Task: estimate the rev-vdW-DF2 result for adsorbed GeH4 on clean NiAl(110) (coverage 1.08 per nm², reacted: split into GeH3 (on Ni) and H (on Ni), 1 Ge-H bond opened) (remark: the same calculation in r2SCAN+rVV10 missed its lab check; other products may be lower).
Answer: ΔE_ads, reactive, from the gas phase (exothermic < 0) -1.11 eV

Q: What does r²SCAN ΔSCF on HSE06 geometries give for the mean line of the regular Si atoms inside the amorphous SiO2 in a stack of amorphous Hf0.5Zr0.5O2 on an amorphous SiO2 substrate (remark: one small model of the interface)?
A: The binding energy (BE) of silicon 2p electrons referred to the top of the valence band of amorphous Hf0.5Zr0.5O2, calibrated using one measured line is 100.86 eV.